Formula & System & Theory & Remark & ¹⁷O quadrupolar coupling constant C_Q [MHz] & Electric field gradient asymmetry parameter \\
\hline
low-density a-InGaZnO$_4$ (ρ = 5.24 g/cm³) & O atom (bonded to 1 In, 1 Ga and 2 Zn; 2.57 Å from the defect) at interstitial H (charge -1; as H on metal; nearest metals Ga at 1.5 Å, Zn at 2.7 Å, Ga at 2.8 Å, Ga at 3.0 Å and In at 3.0 Å) & DFT (r2SCAN) & such values missed their lab check; a learned potential made the glass; usually not the lowest form at this charge & -3.89 & 0.48 \\